{"compound": "monoclinic HfO2", "space_group": "P21/c", "system": "Mn on Hf's site, net spin 3 μB at charge 0 and 4 μB at charge -1", "method": "hybrid DFT (HSE06)", "remark": "such barriers missed their lab check, and real ones can be far lower", "Marcus barrier for electron capture in charge state 0 [eV]": 1.21}
{"compound": "Si", "system": "Hᵢ–Sb_{Si}, μ_tot(q = +2) = 0 μB, μ_tot(q = +1) = 1 μB", "method": "hybrid DFT (HSE06)", "remark": "one charge is never the lowest (negative U); the pair isn't bound at some charges; such barriers missed their lab check, and real ones can be far lower", "Marcus barrier for electron capture in charge state +2 [eV]": 0.71, "classical barrier for hole capture at charge state +1 (configuration-coordinate diagram) [eV]": 2.10, "activation barrier for capture of a hole at charge +1, Marcus model [eV]": 1.37}
{"compound": "GaN (gallium nitride)", "system": "V_{Ga}–B_{Ga}, μ_tot(q = -1) = 2 μB, μ_tot(q = -2) = 1 μB", "method": "hybrid DFT (HSE06)", "remark": "such barriers missed their lab check, and real ones can be far lower", "Marcus barrier for electron capture in charge state -1 [eV]": 0.28, "activation barrier for capture of a hole at charge -2, Marcus model [eV]": 0.69}